Calculated properties

Formula	System	Method	Remark	Result
amorphous SiO2 with 4.1 OH per nm²	WF6 adsorbed on a full inhibitor layer of acetic acid (bound by AcOH + OH* → C2H3O2* + H2O; 3.4 per nm²), 1.45 nm² cell	transition-state theory on ωB97M-V//r²SCAN+rVV10	not checked against measurements; one patch of a glass that a learned potential made; the slab has a lower form; with estimated vibrations	log10 k_des (k_des in s⁻¹) for desorption of the intact molecule at 250 °C 12.7
aqueous-phase transformation of the distorted octahedral complex [RuOF3(OH)(H2O)] into the trigonal bipyramidal complex [RuOF3(OH)] (both singlets)	any H2O consumed or released counted as liquid water	LC-ωPBE-D3(BJ)/SMD//B3LYP-D4 with no outer waters	not checked against measurements	ΔG° at 25 °C -10.1 kJ mol⁻¹